DFT results

- WIr5Al4 [P4/mmm]: PET-OMAD-S (machine-learned potential) E_form -0.77 eV per atom
- LaTeF [P4/nmm]: MN12-L directionally averaged hole effective mass (harmonic mean) 0.402 m₀